Calculated properties

r²SCAN+rVV10 predicts that a 180° domain wall on the (100) plane of Pca2_1 ZrO2 (with the tetragonal pattern reversed and the polar layers in register) has a mean bond length of Zr (inside a domain) of 2.160 Å, a mean bond length of Zr (at the wall) of 2.169 Å and a mean bond length of Zr (at the moving wall's transition state) of 2.188 Å.